Computed values

## Au2PdIn [F-43m]
DFT-r2SCAN results
λ at the reflectance dip: 460 nm
dip reflectivity R<sub>dip</sub>: 32 %

## tetragonal ZnRuTaO<sub>6</sub> [P4<sub>2</sub>nm]
DFT-r2SCAN results
E<sub>coh</sub> (SOC): 5.53 eV/atom

## monoclinic Pd<sub>3</sub>Pt<sub>4</sub>Al<sub>2</sub> [C2/m]
DFT-r2SCAN results
zz component of the Al electric-field-gradient tensor in its principal axis system: -0.53 ×10²¹ V/m²
Al-site field-gradient asymmetry parameter: 0.62
Al NQCC (absolute value): 1.88 MHz
highest Al NQR frequency: 0.529 MHz

## monoclinic Rb<sub>3</sub>CaPu<sub>2</sub>S<sub>6</sub> [C2/m]
r2SCAN+rVV10 results
unsigned on-site spin magnetic moment (Pu, w/ SOC): 4.20 μ_B
total spin moment (SOC included): 8.69 μB per formula unit

## tetragonal Y<sub>3</sub>Ag [P4/mmm]
DFT-r2SCAN results
product of resistivity and electron mean free path along the least favourable axis: 37.7 ×10⁻¹⁶ Ω m²
current spin polarization: -20 %

## orthorhombic Hf<sub>6</sub>NiIr<sub>5</sub> [Immm]
DFT-r2SCAN results
hafnium 5d occupation number per atom: 3.0
normalized first moment of the occupied Hf 5d projected density of states about E<sub>F</sub>: -3.55 eV
nickel 3d occupation number per atom: 8.9
normalized first moment of the occupied Ni 3d projected density of states about E<sub>F</sub>: -2.05 eV
iridium 5d occupation number per atom: 7.9
normalized first moment of the occupied Ir 5d projected density of states about E<sub>F</sub>: -3.71 eV

## monoclinic Ba<sub>3</sub>Au<sub>4</sub>Zn<sub>7</sub> [C2/m]
DFT-r2SCAN results
remark: metallic, and in good metals electrons carry most of the heat
K/μ: 2.61
longitudinal sound velocity: 2.82 km s⁻¹
speed of sound (transverse waves): 1.42 km s⁻¹
mean sound speed: 1.59 km s⁻¹
θ<sub>Debye</sub>: 167 K
minimum lattice contribution to the thermal conductivity: 0.39 W m-1 K-1

## tetragonal Ti<sub>2</sub>CuGa [P4/mmm]
DFT-r2SCAN results
elastic tensor component C<sub>11</sub>: 175 GPa
elastic tensor component C<sub>12</sub>: 97.3 GPa
elastic tensor component C<sub>13</sub>: 110 GPa
elastic tensor component C<sub>33</sub>: 187 GPa
elastic tensor component C<sub>44</sub>: 109 GPa
elastic tensor component C<sub>66</sub>: 75.4 GPa